Compound  Symmetry  Method  Result
V2WRu5  Pbam  r²SCAN  electric field gradient (EFG) V<sub>zz</sub> at vanadium nuclei 1.99 ×10²¹ V/m²; EFG asymmetry parameter η at the V site 0.68; magnitude of e²qQ/h at the V site 2.50 MHz; highest ν<sub>NQR</sub>(V) 0.510 MHz; electric field gradient (EFG) V<sub>zz</sub> at tungsten nuclei 10.7 ×10²¹ V/m²; EFG asymmetry parameter η at the W site 0.16
CaY  P4/nmm  r²SCAN  μ<sub>0M</sub> 0.068 T; degree of spin polarisation at the Fermi energy -40 %
NaGaSiF6  P312  r²SCAN  energy spacing of the two uppermost valence bands 1.95 eV
SrPtCuAs<sub>2</sub>  P4/nmm, no. 129  r²SCAN  Im ε<sub>inter</sub> at ħω = 0.5 eV 48; Im ε<sub>inter</sub> at ħω = 0.75 eV 33; Im ε<sub>inter</sub> at ħω = 1 eV 28; Im ε<sub>inter</sub> at ħω = 1.25 eV 21; Im ε<sub>inter</sub> at ħω = 1.5 eV 18; Im ε<sub>inter</sub> at ħω = 2 eV 6.8
Sc<sub>3</sub>NiGa<sub>3</sub>Sn<sub>2</sub>  P-62m, no. 189  r²SCAN  CIELAB lightness L* 76; color coordinate a* 2; yellowness (b*) -2; C* 3
MgFeRuP<sub>2</sub>  I-4m2, no. 119  r²SCAN  B<sub>0</sub> 145 GPa
MgZn6Ga2  Immm  r²SCAN  resistivity × MFP, worst axis 10.6 ×10⁻¹⁶ Ω m²
Cr3Rh4Si  I4/mmm  r²SCAN  nearest-neighbour bond length d(Cr–Rh) 2.54 Å; nearest-neighbour bond length d(Rh–Si) 2.54 Å